According to r²SCAN, Al2B2N3P in Pmm2 has a theoretical smallest direct gap of 1.741 eV.